Computed values

Ga1 K1 S4 Sn1 [P-1, No. 2] | r2SCAN+rVV10 | formation enthalpy -0.91 eV/atom
K1 S5 Ta1 [P2_1/c, No. 14] | r2SCAN meta-GGA | formation enthalpy -0.95 eV/atom
H4 Na2 Ni1 [I4/mmm, No. 139] | r2SCAN meta-GGA | formation enthalpy -0.23 eV/atom
Fe6 Ge1 Ti1 [P4/mmm, No. 123] | r2SCAN meta-GGA | formation enthalpy -0.10 eV/atom